r²SCAN predicts that ZrPdCuAu (space group Pmn21) has a volume of 16.2 Å^3/atom.